DFT results

formula & system & method & quadrupole coupling eQVzz/h of ⁶⁹Ga [MHz] & field-gradient asymmetry η & net spin on the atom (in its Voronoi cell) [electrons] & net s spin on the atom (in its PAW sphere) [electrons] & net p spin on the atom (in its PAW sphere) [electrons] & net d spin on the atom (in its PAW sphere) [electrons] \\
\hline
hexagonal GaN & N-site As (AsN), charge +1, spin 1/2, about C1 symmetry, nucleus: Ga with 3 N at 1.91 to 1.93 Å and 1 As at 2.31 Å, 2.31 Å from the atom with the most spin & hybrid DFT (HSE06) & 28.8 & 0.39 & 0.030 & -0.003 & 0.015 & 0.011 \\